Computed values

r2SCAN+U gives the Mn(PO4)F (100) surface (space group P-1, no. 2) (terminated by half a layer of Mn, with F beneath) an outward displacement of the outermost Mn atoms relative to the slab centre of -0.66 Å.